Within r²SCAN, Zn substituting for Si at the (131) twin boundary in C54 TiSi2 (most stable site, one solute atom per 0.73 nm², with a the shortest axis and c the longest) is found to have a r<sub>min</sub>(Zn–Si) measured from the solute of 2.48 Å, a r<sub>min</sub>(Zn–Ti) measured from the solute of 2.54 Å, a Q<sub>Bader</sub>(Zn solute) of -0.30 e and a Voronoi volume of the Zn solute of 14.0 Å³.